DFT results

Ag₂BaTiSe₄ (I222) / DFT (PBE) / energy of formation: -0.97 eV per atom